Computed values

Crystal	Symmetry	Functional	Remark	Heat of formation [eV atom⁻¹]	lab value
TiNbAl₆	P4/mmm	r2SCAN	-	-0.46	-
CaBiTe3	C2/m	PBEsol	-	-0.58	-
Y₃GaC	Pm3̄m	PET-OMat-S (machine-learned potential)	-	-0.52	-
GdFClI	R3m	rVV10	-	-2.85	-
In₂N	R3̄m	HSE06+D3(BJ)	-	0.28	-
CaIn₂O₄	Fd3̄m	r2SCAN+D3(BJ)	-	-2.29	-
SrMg5	F-43m	rMS-RPBEl	doubtful: it includes the strain energy of another functional's geometry	0.01	-
Sr2OsH6	Fm-3m	r2SCAN	-	-0.69	-
Nb₂CuGe	P4/mmm	HSE06	-	-0.21	-
Na3VH6	R-3	LDA	doubtful: it includes the strain energy of another functional's geometry	-0.14	-
CaPt₂SiGe	I4mm	r2SCAN	-	-0.87	-
HfN	P6̄2m	LDA	-	-1.89	HfN (NaCl type, Fm-3m): formation enthalpy = -369.4 kJ/mol
Mg2CdZnSe2S2	C2	HSE06	-	-1.16	-
VPb₂I₆	C2/m	rVV10	-	-0.90	-
BaZnOS	P3m1	r2SCAN	-	-1.97	-
LaInOSe₂	Aem2	r2SCAN+D3(BJ)-ATM	-	-2.07	-